First-principles data

Formula  Space group  Theory  Ba 5p PDOS per atom integrated over occupied states  Mean energy of the filled barium 5p states measured from the Fermi level [eV]  N 2p PDOS per atom integrated over occupied states  Mean energy of the filled nitrogen 2p states measured from the Fermi level [eV]
Na₂₁Ba₁₄CaN₆  C2/m, No. 12  r2SCAN  6.0  -14.09  4.7  -2.00